Task: estimate the DFT-r2SCAN result for a Zn atom (bonded to 4 O; 2.51 Å from the defect) at interstitial H (charge +1; as a hydroxyl; nearest metals Ga at 2.5 Å, Zn at 2.5 Å, Zn at 2.6 Å, Zn at 2.7 Å and In at 2.8 Å) in amorphous phase of In-Ga-Zn-O with 1:1:4 cation stoichiometry (remark: such values missed their lab check; a learned potential made the glass).
Answer: ⁶⁷Zn quadrupole coupling C_Q (eQV_zz/h) -18.2 MHz and asymmetry parameter η of the electric field gradient tensor 0.60

Task: estimate the detailed balance with unit sticking on r2SCAN+rVV10//rev-vdW-DF2 result for CoI2 adsorbed on Si-terminated CoSi2(111) (remark: the same calculation in rev-vdW-DF2 missed its lab check on binding energies).
Answer: log10(kd/s⁻¹) for desorption at 200 °C -18.8, log10(kd/s⁻¹) for desorption at 300 °C -12.5 and log10(kd/s⁻¹) for desorption at 400 °C -8.1

Task: estimate the DFT-r2SCAN result for the Σ9 (221)[1-10] symmetric tilt grain boundary in rock-salt TiN.
Answer: min. N-N interatomic distance, d_min 2.72 Å, d_min(N-Ti) 1.94 Å and min. Ti-Ti interatomic distance, d_min 2.74 Å

Q: What does r2SCAN+rVV10 give for H2 on fluorinated m-HfO2(-111), surface F density 18.3 × 10¹⁴ cm⁻² (non-dissociative adsorption, θ = 0.76 nm⁻²) (remark: the surface is metastable, as it has a lower form)?
A: The Q_Bader(adsorbate), net is 0.01 e and the vacuum-level change caused by the adsorbate is -0.05 eV.

Task: estimate the DFT-r2SCAN result for the (11-22) twin boundary in WC-type MoP.
Answer: radius of the largest empty sphere, measured to the nearest atom center 2.03 Å

Task: estimate the transition-state theory on r2SCAN+rVV10 result for the reaction O-[C3H9Si]* + MoCl5 → O-MoCl4* + [C3H9Si]Cl at a full inhibitor layer of (dimethylamino)trimethylsilane (bound by SiMe3(NMe2) + H* → SiC3H9* + C2H7N; 2.5 per nm²), less one molecule per cell, on a-Si2N2O with NH2, OH and NH surface densities of 1.7, 3.4 and 3.4 nm⁻² (1.18 nm² periodic slab, gas held at 10 Pa) (remark: not checked against measurements; its edge-sharing tetrahedra may be unusually reactive; one patch of a glass that a learned potential made; the slab has a lower form; with estimated vibrations).
Answer: lg(A/s⁻¹) for the forward reaction of the adsorbed reactant, T = 400 °C 9.3 and log k (base 10, k in s⁻¹) for the surface reaction from the adsorbed state at 400 °C -6.9

Task: estimate the PBE0-D3(BJ)/SMD//B3LYP-D4 result for Si-H bond oxidation by H2O2 in aqueous solution (Si cluster model SiH(SiH3)2-H) (3 additional explicit water molecules, 1 M etchant, stepwise oxidation) (remark: this method missed its lab check; in ωB97M-V/SMD it lies below a neighboring minimum, so is no barrier from that side).
Answer: Gibbs free energy of the first transition state (Si-O bond formation and 2 H transfers) relative to the separated reactants at 25 °C 100.0 kJ/mol

Q: What does r2SCAN+rVV10 give for diffusion of the Co vacancy along the coincidence interface of B20 CoSi(001) with two sheets of graphene (coincidence lattice of 4:15 surface meshes, azimuthal rotation 15°, graphene strained by 0.8% and -3%) (remark: the same calculation in r2SCAN missed its lab check; an idealized interface; the host has moments that may be an artifact; not relaxed in its magnetic state; the interface was relaxed in a higher electronic state)?
A: The diffusion barrier along [100] is 2.37 eV and the diffusion barrier along [010] is 2.37 eV.